PET-MAD-S 1.6 (machine-learned potential) run on ordered Ta0.5Nb0.5Al3 in C2/m finished: formation energy from the elements = -0.42 eV per atom